[PBEsol] Ba3Zn4Ge2 (C2/m), neutral Ge vacancy, 27-atom cell, from the pure elements: formation energy = 1.8 eV
[r2SCAN] Ag4TiSe4 (I-42m, tetragonal): lattice parameter along the a axis = 6.221 Å, lattice constant c = 11.59 Å